Task: estimate the r2SCAN result for YCuSnS3 (space group Ama2).
Answer: electron Fröhlich coupling constant 1.61, binding energy of the electron polaron 52 meV, polaronic electron mass 1.3 mₑ, Fröhlich α (holes) 1.54, binding energy E<sub>pol</sub> of a hole polaron 49 meV and polaron-renormalized hole effective mass 1.2 mₑ